ScVPt2Sn2(001) surface [Pmn21, no. 31], terminated by a half-occupied layer of Pt, with ScVSn2 beneath; r²SCAN; work function 4.09 eV
ordered Ga0.25Al0.75N [P-43m, no. 215], Nd substituting for Ga (Nd_Ga), defect formation energy minimized over growth conditions; r2SCAN with HSE06 band edges; formation energy with Fermi level in mid gap 3.00 eV